At the r2SCAN+rVV10 level, triclinic C14H8Mn2N12W (space group #2) shows a mean Bader charge (Mn) of 1.55 e, a mean Bader charge (W) of 2.08 e, a mean Bader charge (C) of 0.73 e, a mean Bader charge (N) of -1.44 e and a mean Bader charge (H) of 0.23 e.

According to r²SCAN, orthorhombic Y2Pd3In5 (space group #36) has a mean Bader charge (Y) of 1.67 e, a mean Bader charge (Pd) of -1.18 e and a mean Bader charge (In) of 0.04 e.

According to r²SCAN, tetragonal La2Ir4CuGa3 (space group #115) has a mean Bader charge (La) of 1.67 e, a mean Bader charge (Ir) of -1.18 e, a mean Bader charge (Cu) of 0.06 e and a mean Bader charge (Ga) of 0.44 e.

According to r²SCAN, tetragonal LaHO (space group #129) has a mean Bader charge (La) of 2.05 e, a mean Bader charge (O) of -1.38 e and a mean Bader charge (H) of -0.67 e.

At the r2SCAN+rVV10 level, orthorhombic Ca6RhPt (space group #38) shows a mean Bader charge (Ca) of 1.02 e, a mean Bader charge (Rh) of -3.14 e and a mean Bader charge (Pt) of -3.00 e.

According to r²SCAN, tetragonal Ta2FePt9 (space group #123) has a mean Bader charge (Ta) of 1.86 e, a mean Bader charge (Fe) of 0.93 e and a mean Bader charge (Pt) of -0.52 e.

At the r²SCAN level, tetragonal PdPt5 (space group #123) shows a mean Bader charge (Pd) of 0.13 e and a mean Bader charge (Pt) of -0.03 e.

According to r²SCAN, tetragonal SrNiCuGe2 (space group #119) has a mean Bader charge (Sr) of 1.38 e, a mean Bader charge (Ni) of -0.27 e, a mean Bader charge (Cu) of -0.16 e and a mean Bader charge (Ge) of -0.47 e.

At the r2SCAN+rVV10 level, orthorhombic SCl2 (space group #19) shows a mean Bader charge (S) of 0.45 e and a mean Bader charge (Cl) of -0.22 e.

At the r2SCAN+rVV10 level, monoclinic Eu2Cd2As3 (space group #12) shows a mean Bader charge (Eu) of 1.36 e, a mean Bader charge (Cd) of 0.39 e and a mean Bader charge (As) of -1.17 e.

According to r2SCAN+rVV10, C18H10Br2N2O4 (space group P21/c) has a mean Bader charge (C) of 0.30 e, a mean Bader charge (H) of 0.20 e, a mean Bader charge (O) of -1.18 e, a mean Bader charge (N) of -1.29 e and a mean Bader charge (Br) of -0.02 e.

According to r²SCAN, rhombohedral Sc2AuAl3 (space group #166) has a mean Bader charge (Sc) of 1.43 e, a mean Bader charge (Au) of -3.01 e and a mean Bader charge (Al) of 0.05 e.

According to r2SCAN+rVV10, orthorhombic GdSI (space group #59) has a mean Bader charge (Gd) of 1.93 e, a mean Bader charge (S) of -1.29 e and a mean Bader charge (I) of -0.63 e.

According to r²SCAN, monoclinic Ca2WO5 (space group #5) has a mean Bader charge (Ca) of 1.61 e, a mean Bader charge (W) of 3.08 e and a mean Bader charge (O) of -1.26 e.

At the r2SCAN+U level, trigonal Ba3Fe2RuO9 (space group #164) shows a mean Bader charge (Ba) of 1.59 e, a mean Bader charge (Fe) of 1.88 e, a mean Bader charge (Ru) of 2.18 e and a mean Bader charge (O) of -1.19 e.

At the r2SCAN+rVV10 level, triclinic BiB4O6(OH)3 (space group #2) shows a mean Bader charge (Bi) of 2.09 e, a mean Bader charge (H) of 0.65 e, a mean Bader charge (B) of 2.43 e and a mean Bader charge (O) of -1.53 e.